Relaxed structures from a DFT study of the recoil ejection of O from the surface of bare anatase TiO2(001)

They can include metastable forms, forms that only their symmetry keeps from distorting, and reference structures, such as a clean host or a free molecule. Many lattices were held, and may come from another functional. Learned potentials proposed many of the starting structures, and made any amorphous part.

A slab (72 O and 36 Ti atoms), relaxed in r2SCAN with the first 54 atoms held:
108
Lattice="11.3252 0 0 0 11.3252 0 0 0 22.1" pbc="T T F"
O 3.769 2.027 2
O 7.544 2.027 2
O 11.319 2.027 2
O 3.769 5.802 2
O 7.544 5.802 2
O 11.319 5.802 2
O 3.769 9.577 2
O 7.544 9.577 2
O 11.319 9.577 2
Ti 3.769 3.681 2.552
Ti 7.544 3.681 2.552
Ti 11.319 3.681 2.552
Ti 3.769 7.456 2.552
Ti 7.544 7.456 2.552
Ti 11.319 7.456 2.552
Ti 3.769 11.231 2.552
Ti 7.544 11.231 2.552
Ti 11.319 11.231 2.552
O 1.882 0.134 2.915
O 5.657 0.134 2.915
O 9.432 0.134 2.915
O 1.882 3.909 2.915
O 5.657 3.909 2.915
O 9.432 3.909 2.915
O 1.882 7.684 2.915
O 5.657 7.684 2.915
O 9.432 7.684 2.915
O 3.769 3.637 4.476
O 7.544 3.637 4.476
O 11.319 3.637 4.476
O 3.769 7.412 4.476
O 7.544 7.412 4.476
O 11.319 7.412 4.476
O 3.769 11.187 4.476
O 7.544 11.187 4.476
O 11.319 11.187 4.476
Ti 1.881 3.761 4.87
Ti 5.657 3.761 4.87
Ti 9.432 3.761 4.87
Ti 1.881 7.536 4.87
Ti 5.657 7.536 4.87
Ti 9.432 7.536 4.87
Ti 1.881 11.311 4.87
Ti 5.657 11.311 4.87
Ti 9.432 11.311 4.87
O 1.881 1.839 5.29
O 5.657 1.839 5.29
O 9.432 1.839 5.29
O 1.881 5.614 5.29
O 5.657 5.614 5.29
O 9.432 5.614 5.29
O 1.881 9.389 5.29
O 5.657 9.389 5.29
O 9.432 9.389 5.29
O 1.874 3.728 6.87
O 5.661 3.728 6.869
O 9.442 3.728 6.87
O 1.874 7.504 6.87
O 5.661 7.503 6.869
O 9.443 7.504 6.87
O 1.875 11.278 6.872
O 5.662 11.278 6.872
O 9.442 11.278 6.873
Ti 1.884 1.879 7.289
Ti 5.66 1.879 7.29
Ti 9.434 1.88 7.29
Ti 1.883 5.653 7.291
Ti 5.66 5.652 7.289
Ti 9.435 5.654 7.292
Ti 1.884 9.427 7.292
Ti 5.66 9.426 7.29
Ti 9.434 9.427 7.292
O 3.77 1.754 7.69
O 7.549 1.754 7.692
O 11.322 1.755 7.698
O 3.771 5.509 7.688
O 7.548 5.509 7.689
O 11.321 5.511 7.697
O 3.771 9.295 7.691
O 7.548 9.295 7.692
O 11.321 9.299 7.698
O 5.659 5.815 9.248
O 1.886 2.02 9.262
O 5.659 2.022 9.255
O 9.433 2.019 9.263
O 1.886 5.813 9.255
O 9.433 5.813 9.257
O 1.886 9.56 9.261
O 5.659 9.562 9.255
O 9.432 9.559 9.262
Ti 3.773 1.798 9.628
Ti 7.545 1.798 9.629
Ti 11.323 1.8 9.632
Ti 3.773 5.58 9.625
Ti 7.545 5.58 9.626
Ti 11.322 5.583 9.631
Ti 3.773 9.346 9.629
Ti 7.545 9.346 9.63
Ti 11.322 9.348 9.633
O 3.782 0.122 10.171
O 7.536 0.122 10.172
O 11.323 0.122 10.174
O 3.781 3.908 10.176
O 7.535 3.909 10.177
O 11.324 3.907 10.179
O 3.782 7.673 10.183
O 7.535 7.673 10.184
O 11.324 7.674 10.184
